Calculated properties

At the PBE level, Zn<sub>2</sub>SeTe (space group P3m1) shows an elastic stiffness coefficient c<sub>13</sub> of 26.35 GPa, an elastic stiffness coefficient c<sub>33</sub> of 96.04 GPa and an elastic stiffness coefficient c<sub>44</sub> of 19.76 GPa.
At the r²SCAN+D3(BJ) level, 4H-lead iodide shows an a of 4.582 Å, a length of lattice vector c of 14.20 Å, a volumetric mass density of 5.929 g/cm³, an average nearest-neighbour interatomic distance of 3.242 Å and an average interlayer spacing of 7.101 Å. In the lab, it shows a = 4.557, c = 13.958 Å (Cd(OH)Cl type (C27)). In the lab, PbI2 (P-3m1) shows a density of 6.16 g/cm³ (specific gravity).